{"formula": "GaAs", "case": "interstitial platinum atom (Pt_i), charge +1, spin 1/2, about C1 symmetry, nucleus: As with 4 Ga at 2.46 to 2.54 Å and 1 Pt at 2.62 Å, 4.28 Å from the atom with the most spin", "xc": "DD-PBE0 on HSE06 geometries", "quadrupole coupling eQVzz/h of ⁷⁵As [MHz]": 63.0, "net spin on the atom (in its Voronoi cell) [electrons]": 0.043}